First-principles data

- cubic In3AlAs4 [P-43m, cubic], H_i, an ordered alloy: r2SCAN+rVV10 with HSE06 band edges (remark: a lower state may be missing; spin-orbit coupling matters here, and is left out) transition level above valence band (+1/-1) 0.83 eV, transition level below conduction band (+1/-1) 0.20 eV
- tetragonal lead titanate, Mo_i: HSE06 hybrid DFT (remark: a lower state may be missing; less sure for a partly filled d or f shell; the host's gap is unsure; this method missed its lab check) transition level above valence band (+5/+4) 0.96 eV, transition level below conduction band (+5/+4) 2.18 eV, transition level above valence band (+4/+2) 1.72 eV, transition level below conduction band (+4/+2) 1.43 eV